- ZnFeS₂ [P4̄m2]: hybrid DFT (HSE06) computed band gap Eg 2.7 eV
- Cs₈TlPb₆BiO₁₂ [R3]: hybrid DFT (HSE06) magnetic moment 0.0 μB/atom
- HfTiO₄ [P2/c], (011)-oriented surface: DFT (r2SCAN) (remark: perhaps lowered by a distortion) surface energy γ 1.6 J m⁻²
- Ga8Ge2As8H9Cl8F [P3m1]: DFT (r2SCAN) computed EP at the smallest direct gap 4.06 eV